Calculated properties

formula, case, theory, remark, result
"TiN(111), with a full layer of O in the places of the next N, and H on one O in three, carrying the product of O-H* + MoCl5 → O-MoCl4* + HCl", "reaction MoCl4* + H2 → MoHCl3* + HCl, supercell area of 0.93 nm²", optB88-vdW//r2SCAN+rVV10, not checked against measurements; the precursor's own reaction is doubtful, E(separated products) − E(separated reactants) 1.16 eV
the reaction CuCl* → Cu* + Cl* on Al-terminated θ-CuAl2(001) precovered with 2.7 Al per nm², 1.46 nm² cell, optB88-vdW//rev-vdW-DF2, this method puts whole depositions too far uphill; the surface itself rearranges; an adsorbed state may be short-lived, reaction energy at infinite separation of the adsorbed species -0.34 eV
CNH* → CN* + H* on Al/Rh-terminated RhAl(110), -, optB88-vdW//rev-vdW-DF2, not checked against measurements, reaction energy at infinite separation of the adsorbed species -0.10 eV
bond scission of adsorbed CH3CH2CHC that gives CH3CHCHC* and H* on nickel (111), -, RPBE//rev-vdW-DF2, not checked against measurements, reaction energy at infinite separation of the adsorbed species 0.38 eV
Ge(110) with H termination away from the reaction site, "reaction SiH2CH3* → SiH* + CH4(g) (elimination from an adsorbed fragment; the group's CH3 leaves with one of its own H atoms) at two bonded surface atoms (Ge-SiH2CH3 and Ge-H), surface supercell of 1.36 nm²", HSE06-D3(BJ)//r2SCAN+rVV10, not checked against measurements, "reaction energy to the separated products 1.81 eV; E_rxn, adsorbed final state, no desorption 1.65 eV; desorption energy of the gaseous product 0.16 eV"
bond scission of adsorbed AlF2 that gives AlF* and F* on molybdenum (321), -, optB88-vdW//rev-vdW-DF2, this method puts whole depositions too far uphill, reaction energy at infinite separation of the adsorbed species -0.27 eV
the reaction CHNH2* → NH2* + CH* on Cu(111), -, r2SCAN+rVV10//rev-vdW-DF2, not checked against measurements, reaction energy at infinite separation of the adsorbed species 0.22 eV
elementary step SiCl2SiCl3(ad) → SiCl3(ad) + SiCl2(ad) on TiSi(210) terminated by Si atoms (axis order b < c < a), -, optB88-vdW//rev-vdW-DF2, not checked against measurements, reaction energy at infinite separation of the adsorbed species -0.50 eV
"Ru (0001), bare", "reaction RuCpEt(CO)2 → Ru(C5H5)Et(CO)* + CO* (RuCpEt(CO)2 = dicarbonyl(cyclopentadienyl)(ethyl)ruthenium), supercell area of 1.01 nm²", r2SCAN+rVV10, not checked against measurements, "ΔEr for forming the adsorbed products from the non-interacting reactants, with the surface annealed -3.89 eV"
monolayer WSe2, "etch step F2(g) → 2 F (together on 1 Se) (F2 breaking its F-F bond), cell area 1.51 nm²", ωB97M-V//r2SCAN+rVV10, not checked against measurements, ΔE_rxn (separated reactants → product) -1.68 eV
the reaction Hacac* → acac* + H* on Al/Sc-terminated Al3Sc(111), "Hacac: acetylacetone (enol), acac: acetylacetonate", optB88-vdW//rev-vdW-DF2, not checked against measurements, reaction energy at infinite separation of the adsorbed species -1.21 eV
amorphous SiO2 with 4.1 F per nm², "reaction F* + HfCp(NMe2)3 → NMe2* + Hf(C5H5)F(NMe2)2 (HfCp(NMe2)3 = (cyclopentadienyl)tris(dimethylamido)hafnium), 1.45 nm² cell", HSE06-D3(BJ)//r2SCAN+rVV10, not checked against measurements; one patch of a glass that a learned potential made; the slab has a lower form, "final-state energy with products adsorbed, relative to reactants at infinite separation -1.37 eV; E(separated products) − E(separated reactants) -0.66 eV; desorption energy of the gaseous by-product 0.71 eV"
"Si(100)-(2×1), with one H on each dimer atom", "reaction SiH4 → SiH3* + H* (opening one of the surface's Si-Si bonds), 1.18 nm² cell", ωB97M-V//r2SCAN+rVV10, not checked against measurements, "final-state energy with products adsorbed, relative to reactants at infinite separation -0.28 eV"
a-HfAl2O5, "reaction Al-O + NH3 → Al-NH2 + H-O of one molecule with one Al-O bond, attack on the Al of an AlO4 unit at one 1.8 Å bond chosen for a low saddle point, leaving O shared by 3 Al at 120° and 131° to that bond", r2SCAN on r2SCAN+rVV10 geometries, the same calculation in r2SCAN+rVV10 missed its lab check on reaction energies; a learned potential made the glass; other bonds change too; the search is unsure in glasses with a metal; includes a lasting rearrangement of the glass, reaction energy relative to the gas-phase molecule and the pristine glass (negative = exothermic) 0.20 eV
reaction Ru(Me-amd)* + H* → Ru* + HMe-amd* on Al-terminated RuAl(100), "HMe-amd: N,N'-dimethylacetamidine, Me-amd: N,N'-dimethylacetamidinate", rev-vdW-DF2, this method puts whole depositions too far uphill, reaction energy at infinite separation of the adsorbed species -0.15 eV
otherwise adsorbate-free Si(001)-(2×1) capped by one monolayer of Ge, "reaction GeH2* → GeH* + H* (decomposition of an adsorbed fragment; the group's H moves to a surface Ge atom that is two bonds from its site) bridging the two atoms of one dimer (Ge and Ge), surface supercell of 2.36 nm²", HSE06-D3(BJ)//r2SCAN+rVV10, "not checked against measurements; a state with two lone dangling bonds may have a lower, spin-polarized form", "reaction energy, E(products) − E(reactants) -0.02 eV"
"loss of one H atom from adsorbed CH2C to the Ir(111) surface, leaving CHC* and H*, at an iodine precoverage of 3.9 atoms per nm²", A = 1.03 nm², rev-vdW-DF2, not checked against measurements, reaction energy at infinite separation of the adsorbed species 0.89 eV
Si32P4O74 supercell representing PSG with Si/P = 8, "reaction P-O + HCl → P-Cl + H-O of one molecule with one P-O bond, single representative site, bond length 1.56 Å, bond angle 144° at the leaving O, nearest neighbors 4 O for the attacked P and 1 P and 1 Si for the leaving O", PBE0-D3(BJ) on r2SCAN+rVV10 geometries, the same calculation in r2SCAN+rVV10 missed its lab check on reaction energies; the glass is a bond-switching model, reaction energy relative to the gas-phase molecule and the pristine glass (negative = exothermic) 0.60 eV
the reaction AlH2Br* → AlHBr* + H* on Al-terminated Al3Ta(110), -, r2SCAN+rVV10//rev-vdW-DF2, this method puts whole depositions too far uphill, reaction energy at infinite separation of the adsorbed species 0.77 eV
CH3C(O)CHC(CH2)O* → CH3C(O)CHCCH2* + O* on the Sc/Si-terminated ScSi(010) surface (lattice constants c < a < b), -, RPBE//rev-vdW-DF2, not checked against measurements; the program warned about an electronic state, reaction energy at infinite separation of the adsorbed species -0.14 eV
hydrogenated amorphous silicon carbide (SiC:H) with 42% H (modelled as Si40C44H60), "reaction Si-H + HF → Si-F + H2 of one molecule with one Si-H bond, at one 1.49 Å bond picked for a low transition state, with the attacked Si bonded to H at 1.49, C at 1.85, C at 1.93 and C at 1.97 Å, and the leaving H to 1 Si", rev-vdW-DF2 on r2SCAN+rVV10 geometries, the same calculation in r2SCAN+rVV10 missed its lab check on reaction energies; the glass is a bond-switching model, "ΔEr (free gas + empty glass → reacted glass + free gaseous byproduct, < 0 if favorable) -1.32 eV"
"H-covered Si0.75Ge0.25(001)-2×1, strained to the lattice of Si (−1.0%)", "reaction SiH2(g) + H* → SiH3* (insertion in a surface bond) at a surface Si atom, 2.36 nm² cell", r2SCAN+rVV10, not checked against measurements; a structure isn't fully relaxed; one random arrangement of the alloy, "reaction energy ΔE, separated reactants → product -2.98 eV"
decomposition of surface-bound CCCCC to CCCC* and a carbon adatom on Si-terminated C54 TiSi2 (111), -, rev-vdW-DF2, not checked against measurements; the surface itself rearranges, reaction energy at infinite separation of the adsorbed species 0.43 eV
"Ta (110), bare", "reaction MoOCl4 → MoCl4* + O*, supercell area of 1.23 nm²", r2SCAN+rVV10, not checked against measurements, "final-state energy with products adsorbed, relative to reactants at infinite separation -9.36 eV"
"fluorinated (0001)-oriented alpha-phase Al2O3, fluorine areal density 15.3×10¹⁴ cm⁻²", "ligand transfer F* + Al(CH3)3 → CH3* + AlF(CH3)2, which hands CH3 to a top Al atom (originally bonded to 3 O and 3 F), cell area 1.37 nm²", ωB97M-V//r2SCAN+rVV10, not checked against measurements; a surface atom is also pulled from its site, "reaction energy with products still adsorbed, relative to the separated reactants 0.24 eV"
SiH2I2* → SiH2I* + I* on the Si-terminated Mo3Si(110) surface, -, RPBE//rev-vdW-DF2, not checked against measurements, reaction energy at infinite separation of the adsorbed species -0.06 eV
reaction Mo(NH2)Cp2* → Mo(NH2)(Cp)* + (Cp)* on Mo/N-terminated β-Mo2N(001), -, rev-vdW-DF2, this method puts whole depositions too far uphill, reaction energy at infinite separation of the adsorbed species -0.72 eV
the reaction Ti(C2H4)Br3* → TiBr3* + C2H4* on Al-terminated γ-TiAl(110), -, optB88-vdW//rev-vdW-DF2, this method puts whole depositions too far uphill, reaction energy at infinite separation of the adsorbed species 0.54 eV
"W (110), bare", "reaction Hf(NMe2)4 → Hf(NMe2)3* + NMe2* (Hf(NMe2)4 = tetrakis(dimethylamido)hafnium) at a full inhibitor layer of (diethylamino)trimethylsilane (bound by SiMe3(NEt2) → SiC7H18N* + ½ H2; 2.0 per nm²), supercell area of 1.48 nm²", rev-vdW-DF2//r2SCAN+rVV10, "not checked against measurements; other bonds change too; the inhibitors move aside, over an unknown barrier", "final-state energy with products adsorbed, relative to reactants at infinite separation 1.14 eV"
amorphous WO3 with 4.1 OH per nm² (a model of tungsten's native oxide), "reaction C3H9Si* + H2 → C3H10Si + H* at a full inhibitor layer of (dimethylamino)trimethylsilane (bound by SiMe3(NMe2) + H* → SiC3H9* + C2H7N; 2.7 per nm²), 1.46 nm² cell", rev-vdW-DF2//r2SCAN+rVV10, r2SCAN+rVV10 missed its lab check on layers' densities and losses; one patch of a glass that a learned potential made, "final-state energy with products adsorbed, relative to reactants at infinite separation 1.10 eV; E(separated products) − E(separated reactants) 1.42 eV; desorption energy of the gaseous by-product 0.32 eV"
hydroxylated monoclinic ZrO2 (-111) surface with a bridging OH density of 4.5 nm⁻², "reaction Ru(tmm)(CO)3 → Ru(tmm)(CO)2* + CO (Ru(tmm)(CO)3 = tricarbonyl(trimethylenemethane)ruthenium) at a full inhibitor layer of aniline (bound by aniline + OH* → C6H6N* + H2O; 2.3 per nm²), less one molecule per cell,, supercell area of 1.33 nm²", optB88-vdW//r2SCAN+rVV10, not checked against measurements, "final-state energy with products adsorbed, relative to reactants at infinite separation 0.07 eV; E(separated products) − E(separated reactants) 0.01 eV"
SiH2Cl* → SiHCl* + H* on Ni/Si-terminated NiSi(111), -, r2SCAN+rVV10//rev-vdW-DF2, not checked against measurements, reaction energy at infinite separation of the adsorbed species -0.61 eV